Calculations on a Ga dopant on an In site (Ga_{In}) in ordered Sc0.75In0.25N [Pmmm, No. 47] (1 out of 4) with DFT (PBE) (remark: doubtful: it includes the strain energy of another functional's geometry) yield a ΔE_sub of -0.59 eV. With DFT (PBEsol), we obtain for a Ga dopant on a Si site (Ga_{Si}) (site 1 of 2) in ordered Hf0.5Zr0.5SiO4 [I-4m2, No. 119] (1 out of 6) a ΔE_sub of 5.98 eV.